Computed values

* PdFe2Co (space group P-6m2): PET-OMat-S (machine-learned potential) isotropic shear modulus μ (Hill approximation) 33.35 GPa, polycrystalline Young's modulus (Hill) 92.17 GPa, elastic stiffness coefficient c11 165.3 GPa, elastic stiffness coefficient c12 115.4 GPa, elastic stiffness coefficient c13 88.65 GPa, elastic stiffness coefficient c33 265.3 GPa
* 2H-WTe2 (space group P63/mmc): DFT-LDA isotropic shear modulus μ (Hill approximation) 43.24 GPa, polycrystalline Young's modulus (Hill) 103.2 GPa, elastic stiffness coefficient c11 159.6 GPa, elastic stiffness coefficient c12 35.12 GPa, elastic stiffness coefficient c13 19.05 GPa [observed: WTe2 (Pmn21): Young's modulus = 149.1 GPa (monolayer)]
* HfGeSi2O8 (space group P2): SevenNet-l3i5 (machine-learned potential) isotropic shear modulus μ (Hill approximation) 81.01 GPa, polycrystalline Young's modulus (Hill) 212.0 GPa, Poisson's ratio (Hill) 0.308, vL (polycrystal) 7.159 km s⁻¹, transverse sound velocity vt of the polycrystalline aggregate 3.769 km s⁻¹, Debye temperature from elastic constants 571.9 K
* TiYO2S (space group P4/mmm): MACE-MPA-0 (machine-learned potential) isotropic shear modulus μ (Hill approximation) 49.03 GPa, polycrystalline Young's modulus (Hill) 130.8 GPa, elastic stiffness coefficient c11 273.7 GPa, elastic stiffness coefficient c12 147.4 GPa, elastic stiffness coefficient c13 61.64 GPa, elastic stiffness coefficient c33 164.7 GPa